Simulation summary

PBE0 run on m-HfO₂, interstitial lithium neighboring hafnium-site silicon (remark: some electrons of Si_Hf(-2) may be the host's own) finished: binding energy (positive if they attract) (Si_Hf(-2) + Li_i(+1) → Si_Hf–Li_i(-1)) = 1.67 eV
HSE06 run on monoclinic ZrO₂ (space group No. 14), interstitial fluorine neighboring zirconium-site calcium (remark: Ca_Zr–F_i(-1) can rearrange into a lower defect; the host may rearrange around Ca_Zr–F_i(-1); Ca_Zr–F_i can rearrange into a lower defect; the host may rearrange around Ca_Zr(0); the host may rearrange around F_i(0); F_i can rearrange into a lower defect) finished: binding energy (positive if they attract) (between neutral defects) = 0.68 eV
r2SCAN run on low quartz (SiO₂), oxygen-site sulfur neighboring oxygen-site carbon (remark: C_O–S_O(-1) has rearranged away from the named sites) finished: binding energy (positive if they attract) (C_O(-1) + S_O(0) → C_O–S_O(-1)) = 0.93 eV
PBE0 run on α-Al2O3 (space group R-3c), La on Al's site next to Mg on Al's site (remark: the host may rearrange around La_Al–Mg_Al(+1)) finished: binding energy (positive if they attract) (La_Al(+1) + Mg_Al(0) → La_Al–Mg_Al(+1)) = 0.76 eV
PBE0 run on ordered Hf₀.₅Zr₀.₅O₂ (space group No. 7), hafnium-site scandium neighboring zirconium-site aluminum, alloy in an ordered configuration (remark: the host may rearrange around Al_Zr–Sc_Hf(0); Al_Zr–Sc_Hf can rearrange into a lower defect) finished: binding energy (positive if they attract) (Al_Zr(0) + Sc_Hf(0) → Al_Zr–Sc_Hf(0)) = 1.19 eV